Computed values

Crystal	Space group	Method	B_0 [GPa]	experiment
Mg2Y3ScPd6	I4mm	r2SCAN meta-GGA	100	-
CaCu2P2	No. 129	MACE-MPA-0 (machine-learned potential)	84	-
Li2BaSiSTe2Se	Cm	r2SCAN meta-GGA	31	-
Ti2CrCo	P4/mmm	GGA-PBEsol	189	-
rock-salt mercury telluride	-	GGA-PBEsol	60	HgTe (zincblende, F-43m): bulk modulus = 42.3 GPa
Bi2Te2O7	No. 12	GGA-PBEsol	37	-
CoNi4	No. 87	MACE-MPA-0 (machine-learned potential)	219	-
Ta5Co	No. 65	PET-OMat-S (machine-learned potential)	191	-
Y3MoO6	No. 148	GGA-PBEsol	160	-
MgCd2Sc6In3	No. 12	r2SCAN meta-GGA	71	-
CaAg2Se2	No. 164	GGA-PBEsol	61	-
CoPt4Ni	No. 123	EAM (force field)	244	-
YPd2Si	No. 194	GGA-PBEsol	132	-
CoPtSe4	No. 10	optPBE-vdW	55	-
Zr6C2N	No. 136	PET-OMAD-S (machine-learned potential)	157	-
YLuZr2Co2Ni2Al2	No. 25	MACE-MPA-0 (machine-learned potential)	106	-